Simulation summary

| Compound | Case | Functional | Remark | Activation barrier from the adsorbed reactant [eV] | Energy of the transition state relative to the gas-phase reactant [eV] |
|---|---|---|---|---|---|
| reaction RuCp2* → Ru(Cp)* + (Cp)* on Ru(0001) precovered with 7.5 NH per nm² | cell cross-section 1.59 nm^2 | rev-vdW-DF2 | this method missed its lab check on clean surfaces' barriers; the barrier may be too high, as the path starts above the reactants' lowest state; DFT didn't follow the whole path | 1.89 | 1.10 |
| dissociation of adsorbed SiH₃Cl into adsorbed SiH₂Cl and H on Mo(111) | - | r²SCAN+rVV10//rev-vdW-DF2 | the same calculation in rev-vdW-DF2 missed its lab check; it probably has a faster way to split | 0.03 | -2.14 |